First-principles data

With GGA-PBE, we obtain for sodium tetrafluoroborate in I41/amd a total magnetic moment per atom of 0.0 Bohr magnetons per atom.

With r²SCAN, we obtain for Nd2Ru3Si3 in P4/nmm (remark: 4f moments left out) a total magnetic moment per atom of 0.0 Bohr magnetons per atom.

With r²SCAN, we obtain for Ti5ZnSb3 in P63/mcm a total magnetic moment per atom of 0.0 Bohr magnetons per atom.

Calculations on RbFeCl3 in I4/mcm with r²SCAN yield a total magnetic moment per atom of 0.0 Bohr magnetons per atom.

With r2SCAN+D4, we obtain for NO2I in P4bm a total magnetic moment per atom of 0.0 Bohr magnetons per atom.

With r²SCAN, we obtain for Sr4Cu3MnO9 in Pm-3n a total magnetic moment per atom of 0.0 Bohr magnetons per atom.

Calculations on LiAlSi2O6 in Aea2 with r²SCAN yield a total magnetic moment per atom of 0.0 Bohr magnetons per atom.

Calculations on Li2ZnHfO4 in I-4m2 with PBE0 yield a total magnetic moment per atom of 0.0 Bohr magnetons per atom.

With r²SCAN, we obtain for YbYH3 in Fd-3m a total magnetic moment per atom of 0.2 Bohr magnetons per atom.

Calculations on chalcopyrite lithium gallium telluride with HSEsol yield a total magnetic moment per atom of 0.0 Bohr magnetons per atom.

With r²SCAN, we obtain for La2Rh3Si5 in Ibam a total magnetic moment per atom of 0.0 Bohr magnetons per atom.

Calculations on Cs2NaI7 in I4/mmm with r2SCAN+rVV10 yield a total magnetic moment per atom of 0.0 Bohr magnetons per atom.